Calculated properties

Formula, Symmetry, System, Functional, Remark, Result
Ta3N5, Cmcm, "Ca on Ta's site, on the 4c site with 6 N neighbours at a mean 2.08 Å", DFT (r2SCAN), this charge state isn't settled, QTAIM charge of the Ca atom with the defect in the +1 charge state 1.52 e; QTAIM charge of the Ca atom with the defect in the 0 charge state 1.51 e; QTAIM charge of the Ca atom with the defect in the -3 charge state 1.46 e
InAl3As4, "P-43m, #215", "point defect Ca_In, an ordered alloy", DFT (r2SCAN), -, QTAIM charge of the Ca atom with the defect in the -1 charge state 1.41 e